When CoSi2 (space group Fm-3m) (fluorite-type structure, under a constant hydrostatic pressure of 4 GPa, in shear on (001) along [110], other stresses relaxed, stress and strain counted from the hydrostatic state) is calculated with r²SCAN, the distance between the Si-Si neighbours that the load stretches most (at 0% shear strain) is 2.639 Å, the distance between the Si-Si neighbours that the load stretches most (at 1.4% shear strain) is 2.656 Å, the distance between the Si-Si neighbours that the load stretches most (at 3.5% shear strain) is 2.681 Å, the distance between the Si-Si neighbours that the load stretches most (at 7% shear strain) is 2.728 Å and the distance between the Si-Si neighbours that the load stretches most (at 10.5% shear strain) is 2.784 Å.